crystal  symmetry  case  theory  remark  phonon thermal conductivity at 300 K with the defect's mass mismatch but unchanged force constants [W/mK]  phonon thermal conductivity at 300 K with defect-induced force-constant changes but no mass difference [W/mK]
diamond cubic silicon  Fd-3m  Fe at a substitutional site, 1 × 10²⁰ cm⁻³ defects in the -1 charge state, 1 unpaired electron each, excluding scattering by free carriers  HSE06 (partly with r2SCAN force constants) + T-matrix and Boltzmann transport  the same calculation in r2SCAN missed its lab check on dopants that give free carriers; leaves out scattering by the defect's spin or reorientation; rough, as its electronic state depends on the k-points  131  51.2